r2SCAN gives the (101) face of Ca2Zn7Ga (Amm2) a surface energy σ of 0.96 J/m².
r²SCAN+rVV10 predicts that the (100) face of GdZnSi3 (I4mm) has a surface energy σ of 0.69 J/m².
r²SCAN+rVV10 gives the (041) face of CaMgF4 (Cmc2_1) a surface energy σ of 0.78 J/m².
r²SCAN+rVV10 predicts that Ag2HgSiSe3S (Cm) has a volume of 24.2 Å^3/atom.
r2SCAN predicts that Ti6TaRh5 (Pmmm) (spin polarization neglected) has a ρ_calc of 8.98 g/cm3, a cohesive energy Ec of 5.95 eV per atom and an electronic density of states at the Fermi level N(EF) of 0.967 per eV per atom.
HSE06 with independent particles, at long wavelengths predicts that AgCuHgSiS4 (I-4) has a long-wavelength birefringence in the independent-particle approximation with HSE06 bands of 0.084 and a static refractive index (HSE06, independent-particle approximation) of 2.53.
r²SCAN+rVV10 predicts that PaSb2 (P4/nmm) (remark: the magnetic order is undecided) has a max. atomic moment of 0.34 Bohr magnetons, a net magnetization of 0.00 T, a modulus of the electron spin polarization P(EF) of 0.00 % and an E(lowest non-FM order) − E(FM) of -1 meV per magnetic atom.
r²SCAN+rVV10 gives LaRhI (P-3m1) a κ-weighted median phonon MFP (r2SCAN, BTE, 300 K) of 16.0 nm and a r2SCAN BTE 4ph share of heat-carrying phonon scattering at T = 300 K of 7.7 %.
r2SCAN predicts that AcMg (Pm-3m) has a calculated VBM–CBM gap of 0.00 eV.
r2SCAN gives ScRuP (P-62m) a heat of formation of -1.29 eV per atom.
r2SCAN gives Zr2P3S (P4mm) a bulk modulus B of 132 GPa.
Boltzmann equation in r²SCAN+rVV10 predicts that Bi4Te3S3 (R3m) has a proportion of κL due to wave-like phonon tunnelling at 300 K (Boltzmann equation, r2SCAN) of 12.22 %, an average relative linewidth ⟨Γ/ω⟩ at 300 K from the r2SCAN phonon Boltzmann equation of 4.32 % and a mean κ_lat at T = 300 K obtained by solving the phonon Boltzmann equation with r2SCAN force constants of 1.60 W/(m·K).